## cubic InAs (space group #216), uniaxial tension along [100] superimposed on a constant hydrostatic pressure of 4 GPa, other stress components relaxed, stress and strain relative to the hydrostatic state
RPBE results
true stress in tension at 1% strain: 0.45 GPa
true stress in tension at 2.5% strain: 1.16 GPa
true stress in tension at 5% strain: 2.46 GPa
true stress in tension at 7.5% strain: 3.88 GPa
true stress in tension at 10% strain: 5.34 GPa
true stress in tension at 12.5% strain: 6.83 GPa

## cubic ZrN (space group #225), tensile loading in the [110] direction, uniaxial stress state
r2SCAN results
true stress in tension at 1% strain: 3.52 GPa
true stress in tension at 2.5% strain: 8.59 GPa
true stress in tension at 5% strain: 16.4 GPa
true stress in tension at 7.5% strain: 23.2 GPa
true stress in tension at 10% strain: 29.4 GPa
true stress in tension at 12.5% strain: 34.3 GPa

## TiN (space group #225), ordered alloy with vanadium at a site fraction x = 1/8 on the titanium sublattice, neutral Ti7VN8 cell of symmetry Fm-3m, in tension along [100], other stresses relaxed
r2SCAN results
true stress in tension at 15% strain: 34.0 GPa
true stress in tension at 17.5% strain: 33.4 GPa
true stress in tension at 20% strain: 32.2 GPa

## Cu (space group #225), periodically ordered alloy containing 1 Ni_Cu per 16 Cu lattice sites, Cu15Ni (neutral, Im-3m), loaded in tension along [110] with the transverse and shear stresses relaxed
RPBE results
true stress in tension at 8.8% strain: 4.63 GPa
true stress in tension at 10% strain: 4.29 GPa

## cubic PtAl2 (space group #225), CaF2-type, uniaxial tensile stress along [100] superimposed on a fixed hydrostatic pressure of 4 GPa, other stresses relaxed, stress and strain measured from the pressurized state
r2SCAN results
remark: past the first instability in r2SCAN
true stress in tension at 55% strain: 43.2 GPa
true stress in tension at 57.5% strain: 43.1 GPa
true stress in tension at 60% strain: 42.8 GPa
true stress in tension at 62.5% strain: 42.1 GPa

## hexagonal Ge (space group #194), hexagonal-diamond structure, in tension along [0001], other stresses relaxed
PBEsol results
true stress in tension at 1% strain: 1.48 GPa
true stress in tension at 2.5% strain: 3.56 GPa
true stress in tension at 5% strain: 6.68 GPa
true stress in tension at 7.5% strain: 9.29 GPa
true stress in tension at 10% strain: 11.4 GPa
true stress in tension at 12.5% strain: 12.9 GPa

## cubic Pd (space group #225), tensile loading in the [100] direction, uniaxial stress state
r2SCAN results
remark: a lower, probably false magnetic state was set aside; past the first instability in r2SCAN
true stress in tension at 37.5% strain: 24.4 GPa
true stress in tension at 40% strain: 24.3 GPa
true stress in tension at 42.5% strain: 24.1 GPa
true stress in tension at 45% strain: 23.8 GPa

## cubic ZnTe (space group #216), tensile loading in the [100] direction, uniaxial stress state
r2SCAN results
true stress in tension at 1% strain: 0.46 GPa
true stress in tension at 2.5% strain: 1.16 GPa
true stress in tension at 5% strain: 2.42 GPa
true stress in tension at 7.5% strain: 3.72 GPa
true stress in tension at 10% strain: 5.09 GPa
true stress in tension at 12.5% strain: 6.46 GPa

## hexagonal ZrB2 (space group #191), AlB2-type phase, stretched in the [0001] direction under uniaxial stress conditions
PBEsol results
true stress in tension at 30% strain: 57.8 GPa
true stress in tension at 32.5% strain: 58.0 GPa
true stress in tension at 35% strain: 57.7 GPa
true stress in tension at 37.5% strain: 56.9 GPa
true stress in tension at 40% strain: 56.0 GPa

## Mo (space group #229), periodically ordered alloy containing 1 S_Mo per 16 Mo lattice sites, neutral Mo15S supercell, space group P4mm, uniaxial tension along [100], all other stress components relaxed
RPBE results
remark: the cell distorts with no load, and only one orientation of that was followed
true stress in tension at 15% strain: 18.3 GPa
true stress in tension at 17.5% strain: 18.1 GPa
true stress in tension at 20% strain: 17.2 GPa

## PtSi (space group Pnma), MnP-type structure, axes b < a < c, in tension along [001], other stresses relaxed
PBEsol results
remark: in r2SCAN the structure is unstable, or nearly so, even before it's strained
true stress in tension at 1% strain: 1.92 GPa
true stress in tension at 2.5% strain: 4.69 GPa
true stress in tension at 5% strain: 8.91 GPa
true stress in tension at 7.5% strain: 12.4 GPa
true stress in tension at 10% strain: 14.8 GPa
true stress in tension at 12.5% strain: 16.0 GPa